Compound & Symmetry & Method & Result \\
\hline
tetragonal Zn4OF6 & P4_2/nmc, tetragonal & r2SCAN & volume 11 Å³ per atom \\
monoclinic C10H10CoN12O2 & P2_1/c, monoclinic & r2SCAN+rVV10 & energy above hull 246 meV/atom; cohesive energy 4.88 eV/atom; density 1.92 g/cm³ \\
orthorhombic Ca7InN4 & Pbam, orthorhombic & r2SCAN & states at the Fermi level per eV per atom of its element (Ca 3d) 0.046; states at the Fermi level per eV per atom of its element (In 5s) 0.058; states at the Fermi level per eV per atom of its element (In 5p) 0.71; states at the Fermi level per eV per atom of its element (N 2p) 0.037 \\
tetragonal Ba2CaPd4Sb3 & P-4m2, tetragonal & r2SCAN+rVV10 & formation energy -0.9 eV per atom \\
Ra5SrO6 & C2/m & r2SCAN shifted to the HSE06 gap & refractive index at long wavelengths 1.94; electronic permittivity 3.76; refractive index at 589 nm 1.99; birefringence at long wavelengths 0.001; birefringence at 589 nm 0.001; Abbe number 28 \\
hexagonal Cm3CoAl3Ge2 & P-62m, hexagonal & r2SCAN & quadrupole coupling size (Al) 9.18 MHz; highest NQR line (Al) 2.75 MHz; field gradient Vzz (Ge) -11.0 ×10²¹ V/m²; field gradient's asymmetry (Ge) 0.00; quadrupole coupling size (Ge) 52.1 MHz; highest NQR line (Ge) 8.69 MHz \\
orthorhombic KCuGaF6 & Pnma, orthorhombic & r2SCAN+U & formation energy -2.7 eV per atom \\
YV6Ge6 & Immm & r2SCAN & calculated band gap 0.0 eV \\
tetragonal C8H24MnN2Se10Sn4 & I-4, tetragonal & r2SCAN+rVV10 & magnetic moment 0.0 μB per atom \\
monoclinic NaCePu2Se4 & P2/m, monoclinic & r2SCAN+rVV10 & volume 26 Å³ per atom \\
rhombohedral La2(C3H2O6)3·6H2O & R32, rhombohedral & r2SCAN+rVV10 & elastic constant (C11) 58.3 GPa; elastic constant (C12) 40.1 GPa; elastic constant (C13) 29.1 GPa; elastic constant (C33) 40.9 GPa; elastic constant (C44) 21.5 GPa; elastic constant (C14) -5.4 GPa \\
Ca3MgSi2O8 & C2/c & r2SCAN & nearest neighbours (Si–O) 1.60 Å; nearest neighbours (Mg–O) 2.03 Å; nearest neighbours (Ca–O) 2.23 Å \\
hexagonal Mg6PdGa2 & P-62m, hexagonal & r2SCAN & states at the Fermi level 0.37 per eV per atom \\
CrCoAlB2 & Amm2 & r2SCAN & bulk modulus 197 GPa \\
tetragonal K4Ru2OCl10 & I4/mmm, tetragonal & r2SCAN+rVV10 & electrons per atom (filled shells, Cl 3p) 5.5; band centre from the valence band top (filled shells, Cl 3p) -2.38 eV \\
CaLaAuSi3 & Fmmm & r2SCAN & mean Bader charge (Ca) 1.41 e; mean Bader charge (La) 1.54 e; mean Bader charge (Au) -1.52 e; mean Bader charge (Si) -0.48 e \\
monoclinic PtGe & C2/m, monoclinic & r2SCAN & electrons per atom (filled shells, Pt 5d) 9.0; band centre from the Fermi level (filled shells, Pt 5d) -3.84 eV; electrons per atom (filled shells, Ge 4s) 1.5; band centre from the Fermi level (filled shells, Ge 4s) -8.99 eV; electrons per atom (filled shells, Ge 4p) 2.6; band centre from the Fermi level (filled shells, Ge 4p) -4.33 eV \\
orthorhombic NaTi2N3 & Cmcm, orthorhombic & r2SCAN & electron mass (along b) 0.087 m_e; electron mass (along c) 0.32 m_e; electron mass (along a) 7.5 m_e \\
tetragonal GaMoO4 & I4_1md, tetragonal & HSE06 & calculated least direct gap 2.46 eV \\
monoclinic Na3NdEr2Se6 & C2/m, monoclinic & r2SCAN+rVV10 & formation energy -2.0 eV per atom \\
triclinic C14H17N3O4 & P-1, triclinic & r2SCAN+rVV10 & electrons per atom (filled shells, C 2p) 2.6; band centre from the valence band top (filled shells, C 2p) -5.21 eV; electrons per atom (filled shells, H 1s) 0.6; band centre from the valence band top (filled shells, H 1s) -5.75 eV; electrons per atom (filled shells, O 2p) 4.4; band centre from the valence band top (filled shells, O 2p) -4.35 eV \\
tetragonal Cu2MnGaS4 & I-42m, tetragonal & r2SCAN & interband ε2 (0.5 eV) 17; interband ε2 (0.75 eV) 5.9; interband ε2 (1 eV) 2.2; interband ε2 (1.25 eV) 1.1; interband ε2 (1.5 eV) 0.64; interband ε2 (2 eV) 0.52 \\
monoclinic Mg2RuZn6 & C2/m, monoclinic & r2SCAN & width of hyperbolic range 0.00 eV; mean interband ε2 from 800 to 2500 nm 47 \\
monoclinic Sc6PtP2Se3 & C2/m, monoclinic & r2SCAN & states at the Fermi level 0.51 per eV per atom \\